{"formula": "ScAuGaAl", "sg": "Pmmm", "xc": "DFT-r2SCAN", "interband ε2 (0.5 eV)": 27, "interband ε2 (0.75 eV)": 34, "interband ε2 (1 eV)": 37, "interband ε2 (1.25 eV)": 24, "interband ε2 (1.5 eV)": 21, "interband ε2 (2 eV)": 19}
{"formula": "Sc4Ir2Si", "sg": "R-3m", "xc": "DFT-r2SCAN", "interband ε2 (3 eV)": 12, "interband ε2 (5 eV)": 13}
{"formula": "PdHf3S6", "sg": "R-3, no. 148", "xc": "DFT-r2SCAN", "interband ε2 (3 eV)": 6.5, "interband ε2 (5 eV)": 5.6}
{"formula": "Cu3Ag", "sg": "P63/mmc, no. 194", "xc": "DFT-r2SCAN", "interband ε2 (3 eV)": 6.9, "interband ε2 (5 eV)": 4.0}
{"formula": "PaAs", "sg": "Fm-3m, no. 225", "xc": "DFT-r2SCAN", "interband ε2 (0.5 eV)": 53, "interband ε2 (0.75 eV)": 59, "interband ε2 (1 eV)": 23, "interband ε2 (1.25 eV)": 14, "interband ε2 (1.5 eV)": 11, "interband ε2 (2 eV)": 5.3}
{"formula": "ScTaSn", "sg": "P4/nmm", "xc": "DFT-r2SCAN", "interband ε2 (3 eV)": 13, "interband ε2 (5 eV)": 9.0}
{"formula": "Cu7Ga", "sg": "Fm-3m", "xc": "DFT-r2SCAN", "interband ε2 (3 eV)": 10, "interband ε2 (5 eV)": 6.4}
{"formula": "PdIn", "sg": "Cmcm, no. 63", "xc": "DFT-r2SCAN", "interband ε2 (3 eV)": 7.5, "interband ε2 (5 eV)": 7.0}
{"formula": "Sr3Rh3P", "sg": "C2/m, no. 12", "xc": "DFT-r2SCAN", "interband ε2 (3 eV)": 10, "interband ε2 (5 eV)": 4.3}
{"formula": "Ti3Cu2Ga4", "sg": "C2/m, no. 12", "xc": "DFT-r2SCAN", "interband ε2 (3 eV)": 13, "interband ε2 (5 eV)": 18}
{"formula": "Yb2YSbO6", "sg": "P21/c, no. 14", "xc": "DFT-r2SCAN", "interband ε2 (0.5 eV)": 14, "interband ε2 (0.75 eV)": 11, "interband ε2 (1 eV)": 2.9, "interband ε2 (1.25 eV)": 0.30, "interband ε2 (1.5 eV)": 0.00, "interband ε2 (2 eV)": 1.2}
{"formula": "Pd2ZnAl3", "sg": "P4/mmm, no. 123", "xc": "DFT-r2SCAN", "interband ε2 (3 eV)": 12, "interband ε2 (5 eV)": 6.0}